First-principles data

## non-crystalline InGaZnO4 formed by cooling at 3 kelvin per picosecond, Ga atom (bonded to 4 O; 2.66 Å from the defect) at an O vacancy holding two H (charge 0; as two H on metals; the missing O was bonded to 2 In and 1 Zn; nearest metals In at 2.0 Å, In at 2.1 Å, Zn at 2.2 Å, Ga at 2.9 Å and Zn at 3.3 Å)
r2SCAN results
remark: such values missed their lab check; a learned potential made the glass
nuclear quadrupole coupling constant C_Q of ⁷¹Ga: 20.9 MHz
ηQ: 0.14

## H-covered (11-20) surface of 4H-SiC, reaction SiCl2(g) + H* → SiHCl2* (insertion in a surface bond) at a surface Si atom, 1.07 nm² cell
RPBE//r2SCAN+rVV10 results
remark: not checked against measurements
adsorption energy before reaction (negative if bound): 0.06 eV
E(product) − E(separated reactants): -0.70 eV

## gaseous SiCp, name: (cyclopentadienyl)silicon
ωB97M-V//ωB97X-D3(BJ) results
remark: a ground state's spin is unsure
C 2p contribution to the orbital occupied by the extra electron in the rearranged anion: 53 %
Si 3p contribution to the orbital occupied by the extra electron in the rearranged anion: 38 %
r.m.s. radius of the captured electron's orbital in the anion after structural rearrangement: 2.2 Å

## MoCo2B4 (Immm), r2SCAN structure, axes a < b < c
r2SCAN+SOC + Boltzmann transport with a constant relaxation time results
remark: the same calculation in r2SCAN missed its lab check on Hall coefficients for a constant mean free path; a component's sign depends on the scattering that is assumed
weak-field ordinary Hall coefficient at 295 K with the magnetic field along the a axis: 0.136 ×10⁻¹⁰ m³/C
ordinary Hall effect (OHE) coefficient in a weak b-axis magnetic field at 295 K (negative for electrons): -0.807 ×10⁻¹⁰ m³/C
295 K low-field ordinary Hall coefficient (B along c, electrons negative, holes positive): 0.595 ×10⁻¹⁰ m³/C
ordinary Hall effect (OHE) coefficient averaged over orientations at 295 K (weak field, negative for electrons): -0.025 ×10⁻¹⁰ m³/C

## amorphous HfO2 with 6.7 OH/nm², dichlorobis(cyclopentadienyl)hafnium adsorbed on a full inhibitor layer of acetylacetone (enol) (bound by Hacac + OH* → C5H7O2* + H2O; 3.3 per nm²), less one molecule per cell,, 1.19 nm² cell
transition-state theory on HSE06-D3(BJ)//r2SCAN+rVV10 results
remark: not checked against measurements; one patch of a glass that a learned potential made; with estimated vibrations
molecular desorption activation energy from the local Arrhenius slope at 250 °C: 0.65 eV
log10 of the molecular desorption rate constant in s⁻¹ at 150 °C: 9.9
log10 of the molecular desorption rate constant in s⁻¹ at 250 °C: 11.4
log10 of the molecular desorption rate constant in s⁻¹ at 350 °C: 12.4

## amorphous Al2O3 with 7.2 OH groups/nm², Ga atom (bonded to 3 C, and to O of the surface) of intact adsorbed GaMe3, coverage 0.90 per nm²
HSE06 ΔSCF on r2SCAN+rVV10 geometries results
remark: not checked against measurements; one small patch, and a learned potential made the glass; the surface is metastable, as it has a lower form; a bond of the surface opens
Ga 2p3/2 core-level shift (CLS) from gallium coordinated to 3 C in an isolated GaMe3 molecule: -2.21 eV

## gas-phase ion-pair formation e⁻ + Zr(tBu)Cl3 → Zr(tBu)Cl2⁺ + Cl⁻ + e⁻
ωB97M-V//ωB97X-D3(BJ) results
remark: not checked against measurements
thermochemical threshold Eth(0 K): 8.02 eV

## Ni substituting for Si at the asymmetric 104° grain boundary (2 -3 5)/(-1 0 -1) in MnP-type NiSi, lowest arrangement found, 3.16 antisite atoms per nm²
LAK + Landauer transport results
remark: the same calculation in r2SCAN missed its lab check on pure metals' clean boundaries; a lower structure may exist; may not be converged
RA: 1.85 fΩ m²
1 − T̄ for electrons incident from the (2 -3 5) grain (T̄ = mean transmission probability): 50.7 %
1 − T̄ for electrons incident from the (-1 0 -1) grain (T̄ = mean transmission probability): 54.1 %
Landauer conductance per unit area: 0.2830 ×10¹⁵ S/m²

## orthorhombic Hf0.5Zr0.5O2(100) on amorphous Al2O3, Al atom (bonded to 6 O at 1.79 to 2.15 Å; 0.7 Å into the amorphous Al2O3 from the interface) in a stack
PBEsol ΔSCF on HSE06 geometries results
remark: atoms' shifts narrowly missed their lab check; one small model of the interface; the alloy is an ordered stand-in; the frozen core made Al's shifts 12% off in test molecules
Al 2p CLS vs. mean BE inside a-Al2O3: -0.60 eV
Al 2p binding energy shift without final-state screening, measured from the average line inside the amorphous Al2O3: -0.34 eV
core-hole screening contribution to the Al 2p shift with respect to the average line in the interior of the amorphous Al2O3: -0.26 eV

## amorphous In-Ga-Zn oxide (In:Ga:Zn = 1:1:2), O atom (bonded to 1 In, 1 Ga and 1 Zn at 1.81 to 2.12 Å), defect-free, quenched sample 4
LAK on r2SCAN geometries results
remark: such values missed their lab check; a learned potential made the glass
NQCC C_Q for ¹⁷O: 3.39 MHz

## the aqueous conversion of [Zn(C3H4N2)(OH)(H2O)3]⁺ (trigonal bipyramidal, singlet, ligand bound by 1 ring N, protonated at ring N) to [Zn(C3H3N2)(H2O)5]⁺ (octahedral, singlet, ligand bound by 1 ring N), balanced by liquid water; ligand, in any protonation state: imidazole
LC-ωPBE-D3(BJ)/SMD//B3LYP-D4 with no outer waters results
remark: not checked against measurements
change in standard Gibbs free energy at 25 °C: 31.0 kJ/mol

## amorphous oxide with a metal composition of In:Ga:Zn = 1:3:6, Zn atom (neighbours O at 1.94, 2.00 and 2.03 Å; nearest metal Zn at 2.84 Å; 1.81 Å from the defect) with the most spin in its sphere at an O vacancy (charge +1; the missing O was bonded to 4 Zn; nearest metals Zn at 1.8 Å, Zn at 2.1 Å, Zn at 2.7 Å, Zn at 2.8 Å and Ga at 3.5 Å)
HSE06 on r2SCAN geometries results
remark: not checked against measurements; a learned potential made the glass; the isotropic part lacks core polarization; this form is never the stable one in HSE06
contact hyperfine coupling to the Zn-67 nucleus: 375 MHz
smallest-magnitude principal value of the ⁶⁷Zn hyperfine tensor: 364 MHz
⁶⁷Zn hyperfine coupling Ayy (intermediate-magnitude principal value): 365 MHz
largest-magnitude principal component of the zinc-67 hyperfine interaction: 396 MHz

## gas-phase reaction Ru(dmae)2 → Ru(dmae) + dmae, dmae: 2-dimethylaminoethoxo
a collision-limit estimate on PBE0-D3(BJ) results
remark: not checked against measurements; a ground state's spin is unsure
log10(k∞,max/s⁻¹) at 200 °C: -31.9
log10(k∞,max/s⁻¹) at 300 °C: -22.6
log10(k∞,max/s⁻¹) at 400 °C: -16.0

## amorphous oxide with a metal composition of In:Ga:Zn = 10:1:1, O atom (bonded to 2 In and 1 Zn; 3.04 Å from the defect) at interstitial H (charge -1; as H on metal; nearest metals In at 1.7 Å, In at 2.2 Å, Zn at 2.3 Å, Zn at 3.4 Å and In at 3.5 Å)
r2SCAN results
remark: not checked against measurements; a learned potential made the glass; usually not the lowest form at this charge; includes a lasting rearrangement of the glass; without the cell's charged background, about 0.2 eV higher per unit of positive charge; with the core hole its sign may differ
initial-state ΔBE(O 1s) vs. the O mean in the defect-free film: -0.24 eV
initial-state O 1s core-level shift (CLS) from the same atom's binding energy in the pristine structure: 0.23 eV

## dissociation of gaseous CrOF⁺ into CrF and O⁺
ωB97M-V//ωB97X-D3(BJ) results
remark: not checked against measurements
E_diss at 0 K: 9.23 eV

## gas-phase reaction MoF2Cl3 → MoFCl3 + F
PBE0-D3(BJ) results
reactant Mo-F distance to the leaving group: 1.803 Å
total Wiberg-Mayer bond order to the leaving ligand: 0.88
reciprocal of the compliance constant of the bond that breaks: 462 N/m
Bader fragment charge of the leaving ligand before dissociation: -0.56 e
electronic dissociation energy to unrelaxed fragments: 463 kJ/mol

## reaction Ru(C2H5)(Cp)* → Ru(Cp)* + C2H5* on Ru(10-11)
rev-vdW-DF2 results
remark: this method puts whole depositions too far uphill
ΔE_rxn (species adsorbed separately): -0.45 eV

## p(2×1)-O/Mo(110) (0.5 ML, threefold hollow), C atom (bonded to 2 H, N and C) of intact adsorbed BuNH2, coverage 0.89 per nm²
RPBE ΔSCF on r2SCAN+rVV10 geometries results
remark: its lab check passed, but had no case like this
C 1s binding energy (referenced to the Fermi level, calibrated to one measured line): 285.90 eV

## PH3 on the bare GaN(10-10) surface, coverage 1.01 per nm², intact
rev-vdW-DF2//r2SCAN+rVV10 results
remark: not checked against measurements
energy of adsorption, negative when adsorption is favorable: -0.92 eV

## amorphous oxide with a metal composition of In:Ga:Zn = 1:2:1, In atom (bonded to 6 O; 2.99 Å from the defect) at interstitial H (charge +1; as a hydroxyl; nearest metals Ga at 2.4 Å, Zn at 2.7 Å, In at 2.7 Å, Ga at 2.8 Å and In at 3.0 Å)
LAK on r2SCAN geometries results
remark: such values missed their lab check, which had only other elements; a learned potential made the glass
¹¹⁵In nuclear quadrupole coupling constant (C_Q): 132 MHz

## the reaction Si2H6* → SiH3SiH2* + H* on Si-terminated TiSi(210) (axes b < c < a)
harmonic transition-state theory on r2SCAN+rVV10//rev-vdW-DF2 results
remark: the same calculation in rev-vdW-DF2 missed its lab check on barriers; an adsorbate has partly split; the barrier may be far too high, as the path may not begin at the reactant's lowest pose
log10 of the rate constant of the forward reaction in s⁻¹ at 200 °C: 8.3
log10 of the rate constant of the forward reaction in s⁻¹ at 300 °C: 9.3
log10 of the rate constant of the forward reaction in s⁻¹ at 400 °C: 10.0

## hexagonal wurtzite AlN with a cation-site Mg fraction of 4.17% and an anion-site O fraction of 4.17%, stress-free, one quasi-random Al46Mg2N46O2 cell, uniform polarization reversal through the layered hexagonal structure
r2SCAN results
remark: the same calculation in r2SCAN+rVV10 missed its lab check; real films switch at far lower fields
intrinsic Ec from the steepest slope of the path (forward): 29.6 MV/cm
backward intrinsic coercive field (maximum-slope estimate from the switching path): 29.7 MV/cm

## gas-phase dissociation SiH(NsBu2)⁻ → Si(NsBu2)⁻ + H
ωB97M-V//ωB97X-D3(BJ) results
remark: not checked against measurements; a ground state's spin is unsure; more diffuse functions might bind the anion more
E_diss at 0 K: 3.21 eV

## surface reaction chain-C6(ads) → CCCCC(ads) + C(ads) on Ir(211), chain-C6: a chain of bare carbon atoms
r2SCAN+rVV10//rev-vdW-DF2 results
remark: not checked against measurements
ΔE_rxn (species adsorbed separately): -0.28 eV